Simulation summary

At the hybrid DFT (HSE06) level, an In vacancy near where Al₂O₃ meets the cation-terminated (001) face of In₀.₅Ga₀.₅As (3.3 Å into the In0.5Ga0.5As from interface 2, the lower cation-terminated (001) face of In0.5Ga0.5As against Al2O3, at a site bonded to 4 As) (remark: one site in one model; the defect moves or rebonds away from this site; this method missed its lab check) shows a 75As isotropic hyperfine interaction at the main spin-bearing atom, charge state +2 of 348.8 MHz.